1. HfVO₄ in P2/c: DFT (r2SCAN) V/N 10.3 Å³ per atom
2. SrCd₂As₂ in P3̄m1: r2SCAN+rVV10 magnetic moment per atom 0.00 μ_B/atom
3. Fe2Co3Ge in P-3m1: DFT (r2SCAN) r2SCAN saturation magnetization μ_0M_s 1.83 T
4. Ni₅Al₆ in Immm: DFT (r2SCAN) V/N 12.5 Å³ per atom